Computed values

Q: What does rev-vdW-DF2//r2SCAN+rVV10 give for 1,3-diisopropylimidazol-2-ylidene adsorbed on bare Cu(111) (1.48 nm² cell) (remark: this method missed its lab check on desorption)?
A: The molecular ΔE_ads (negative for binding) is -1.95 eV.

Q: What does r2SCAN+rVV10 give for one Hf adatom on free-standing graphene containing a V3 triple vacancy (remark: not checked against measurements; leaving the opening costs more)?
A: The activation energy for penetration of the sheet from the site where it lands is 0.02 eV.

Q: What does rev-vdW-DF2 give for an ordered monolayer of the phosphonic acid C8H19O3P (R-PO(OH)2 → RPO3H* + H*, R = octyl, H* on a surface anion) on bare α-Al2O3(0001) (3.41 molecules per nm², 2 per cell) (remark: not checked against measurements; protons moved, so the layer isn't quite the equation's product; includes a rearrangement of the surface)?
A: The SAM formation energy per molecule vs the unfunctionalized surface and gas-phase precursor (negative if exothermic) is -4.12 eV and the monolayer formation energy per unit area from the uncoated surface and the gas (negative if favourable) is -14.0 eV/nm².

Q: What does harmonic transition-state theory on r2SCAN+rVV10//rev-vdW-DF2 give for the reaction Mo(CH2CHCH2)Cp(CO)* → Mo(CH2CHCH2)(CO)* + (Cp)* on Mo(111) (remark: the same calculation in rev-vdW-DF2 missed its lab check on barriers; DFT didn't follow the whole path)?
A: The decadic logarithm of the forward rate coefficient in s⁻¹ at 200 °C is 9.1, the decadic logarithm of the forward rate coefficient in s⁻¹ at 300 °C is 9.9, the decadic logarithm of the forward rate coefficient in s⁻¹ at 400 °C is 10.5 and the log10 of the backward rate constant in site⁻¹ s⁻¹ at 300 °C and unit coverages is 5.7.